Computed values

Compound	Case	Functional	Remark	Result
clean Ge(100)-p(2×2) buckled-dimer surface after addition of 1.6 O atoms per nm²	recoil ejection of O from the surface, outward normal impulse on the oxygen atom, bound to the surface via 2 germanium neighbors and recessed 0.10 Å from the highest atom, recoil energy 7.325 eV, one trajectory in a 1.28 nm² cell at 0 K	r2SCAN molecular dynamics	-	ΔE$_{pot}$(t = 5.93 fs) 1.51 eV; ΔE$_{pot}$(t = 13.09 fs) 3.88 eV; ΔE$_{pot}$(t = 22.77 fs) 5.14 eV; ΔE$_{pot}$(t = 34.34 fs) 5.48 eV; ΔE$_{pot}$(t = 47.28 fs) 5.73 eV; ΔE$_{pot}$(t = 63.71 fs) 5.86 eV
reconstructed bare β-Si$_3$N$_4$(0001)	one impact of a neutral 25 eV Ar atom, impinging along the normal 0.1 Å from the top atom (N), path 0.10 Å from N at the top and 1.47 Å from Si sunk 0.6 Å below the top, 0 K substrate, depth positive below the host's top atom, negative above	r2SCAN molecular dynamics	one trajectory, not a mean	ΔE$_{pot}$(t = 1.2 fs) 0.00 eV; ΔE$_{pot}$(t = 7.1 fs) 0.22 eV; ΔE$_{pot}$(t = 13.1 fs) 2.03 eV; ΔE$_{pot}$(t = 19.7 fs) 8.13 eV; ΔE$_{pot}$(t = 23 fs) 9.89 eV; ΔE$_{pot}$(t = 31.3 fs) 9.28 eV
pristine Cu(111) after an uptake of 4.6 H atoms nm⁻²	recoil ejection of CuH from the surface, 5.276 eV outward recoil normal to the surface applied to all of CuH including shared ligands, one trajectory, 9 Cu-Cu, 1 Cu-H, 2 H-Cu bonds to the surface, Cu 0.91 Å below the highest atom, A = 0.66 nm², T = 0 K	r2SCAN molecular dynamics	-	ΔE$_{pot}$(t = 136.3 fs) 4.49 eV
2×1 reconstructed Si$_{0.5}$Ge$_{0.5}$(100) surface, each dimer atom bearing one H, with O added at a density of 6.5 per square nanometre	recoil ejection of SiHO2 from the surface, kick along the outward normal to the group SiHO2 as a whole with ligands that it shared with its neighbours, which has 1 Si-O, 1 O-Ge and 1 O-Si bonds to the surface and whose Si lies 1.21 Å below the highest atom, 1.22 nm² cell at 0 K, one trajectory after a recoil of 16.16 eV	r2SCAN molecular dynamics	-	ΔE$_{pot}$(t = 85.15 fs) 10.32 eV; ΔE$_{pot}$(t = 104.65 fs) 10.51 eV
initially bare cubic TaN(100), then modified (added O: 1.3 per nm²)	recoil ejection of O from the surface, single trajectory, topmost O bonded to 1 surface Ta atom and given 9.124 eV of kinetic energy along the outward normal, 0.77 nm² supercell, T = 0 K	r2SCAN molecular dynamics	-	ΔE$_{pot}$(t = 5.49 fs) 3.14 eV; ΔE$_{pot}$(t = 12.89 fs) 6.13 eV; ΔE$_{pot}$(t = 23.46 fs) 7.48 eV; ΔE$_{pot}$(t = 35.08 fs) 8.09 eV; ΔE$_{pot}$(t = 51.68 fs) 8.44 eV
adsorbate-free MgO(100)	one impact of a neutral 50 eV Ar atom, θ = 0°, impact parameters 0.62 Å to the topmost O and 1.48 Å to the topmost Mg, T = 0 K, depth z positive into the slab from the highest host atom, z < 0 above it	r2SCAN molecular dynamics	one trajectory, not a mean	ΔE$_{pot}$(t = 24.6 fs) 19.12 eV; ΔE$_{pot}$(t = 33.9 fs) 22.19 eV; ΔE$_{pot}$(t = 88.4 fs) 32.02 eV; ΔE$_{pot}$(t = 148.2 fs) 27.15 eV; ΔE$_{pot}$(t = 192.1 fs) 26.66 eV; ΔE$_{pot}$(t = 264.1 fs) 25.23 eV
hydroxylated monoclinic HfO2(-111), with 2.3 terminal OH and 2.3 bridging OH per nm², then modified (OH replaced by Cl: 3.1 per nm²)	recoil ejection of HfCl from the surface, kick along the outward normal to the group HfCl as a whole with ligands that it shared with its neighbours, which has 6 Hf-O, 1 Hf-Cl and 1 Cl-Hf bonds to the surface and whose Hf lies 2.51 Å below the highest atom, 1.31 nm² cell at 0 K, one trajectory after a recoil of 24.47 eV	r2SCAN molecular dynamics	-	ΔE$_{pot}$(t = 11.8 fs) 1.87 eV; ΔE$_{pot}$(t = 22.3 fs) 3.76 eV; ΔE$_{pot}$(t = 35.8 fs) 5.45 eV; ΔE$_{pot}$(t = 47.8 fs) 6.92 eV; ΔE$_{pot}$(t = 62.8 fs) 8.20 eV; ΔE$_{pot}$(t = 77.8 fs) 8.86 eV
adsorbate-free TiN(100)	one impact of a neutral 25 eV H atom, normal incidence, aim offset 0.1 Å from the highest Ti atom, miss distances 0.10 Å from Ti at 0.2 Å depth and 0.10 Å from N at 2.2 Å depth, slab 0 K, depth below the host's highest atom, negative above	r2SCAN molecular dynamics	the pseudopotentials make the closest collision's repulsion too high; one trajectory, not a mean; leaves out the loss to the electrons, which may be larger	ΔE$_{pot}$(t = 5.5 fs) -1.42 eV; ΔE$_{pot}$(t = 6.4 fs) -0.82 eV; ΔE$_{pot}$(t = 48.1 fs) 0.57 eV
initially bare Mo(100), then modified (added N: 10.1 per nm²)	recoil ejection of N from the surface, kick along the outward normal to the N atom, which has 5 N-Mo bonds to the surface and is outermost, 0.79 nm² cell at 0 K, one trajectory after a recoil of 7.976 eV	r2SCAN molecular dynamics	-	ΔE$_{pot}$(t = 93.42 fs) 7.10 eV
pristine Al(111) after an uptake of 7.3 Br atoms nm⁻²	recoil ejection of AlBr2 from the surface, 3.434 eV center-of-mass recoil of AlBr$_2$ along the outward normal, with its Al atom 1.27 Å below the highest atom and 2 Al-Br bonds to the substrate, cell area 0.83 nm², T = 0 K, one trajectory	r2SCAN molecular dynamics	-	ΔE$_{pot}$(t = 31.23 fs) 0.57 eV; ΔE$_{pot}$(t = 62.4 fs) 1.18 eV; ΔE$_{pot}$(t = 113.05 fs) 1.77 eV
initially bare Si(100), with buckled dimers (p(2×2)), after adding 13.5 Cl per nm²	one impact of a neutral 25 eV Ar atom, incident along the normal, on a line that passes 1.76 Å from Cl 2.7 Å below the top and 1.50 Å from Si 7.7 Å below the top, slab at 0 K, depths below the host's highest atom, negative above it	r2SCAN molecular dynamics	one trajectory, not a mean	ΔE$_{pot}$(t = 1.2 fs) -0.02 eV; ΔE$_{pot}$(t = 7.1 fs) 0.06 eV; ΔE$_{pot}$(t = 13 fs) 0.49 eV; ΔE$_{pot}$(t = 19.1 fs) 1.69 eV; ΔE$_{pot}$(t = 25.3 fs) 3.19 eV; ΔE$_{pot}$(t = 31.7 fs) 3.40 eV
(0001) face of α-quartz SiO$_2$ bearing 9.7 geminal Si–OH per nm², after 2.8 HF per nm² were added	one impact of a neutral 25 eV Ar atom, perpendicular incidence, aimed 0.1 Å off the highest Si atom, path 1.57 Å from H (1.6 Å above the top) and 1.78 Å from O (1.6 Å above the top), substrate at 0 K, depths from the host's highest atom, positive downward, negative above	r2SCAN molecular dynamics	the total energy wasn't well conserved; one trajectory, not a mean	ΔE$_{pot}$(t = 1.2 fs) -0.02 eV; ΔE$_{pot}$(t = 7.1 fs) 0.07 eV; ΔE$_{pot}$(t = 13 fs) 0.64 eV; ΔE$_{pot}$(t = 19 fs) 2.04 eV; ΔE$_{pot}$(t = 25.2 fs) 2.85 eV; ΔE$_{pot}$(t = 31.6 fs) 5.57 eV